First-principles data

Task: estimate the DFT (r2SCAN) result for Ba2Ir3Al9 [Cmcm].
Answer: real relative permittivity (n² − k²) at 633 nm 10 and imaginary part of the relative permittivity at 633 nm 18

Q: What does r2SCAN+U give for SnCoBi2O6 [P21/c, no. 14]?
A: The shortest Sn–O bond length is 2.07 Å, the shortest Co–O bond length is 2.10 Å and the shortest Bi–O bond length is 2.23 Å.

Task: estimate the DFT (r2SCAN) result for the 119Sn Mössbauer parameters of Sn3In2Mg2 [Cmmm, no. 65].
Answer: average isomer shift relative to CaSnO3 or SnO2 2.76 mm/s

Q: What does DFT (r2SCAN) give for Rh2Zr6Sc [C2/m, no. 12]?
A: The electronic DOS at the Fermi energy is 0.93 per eV per atom.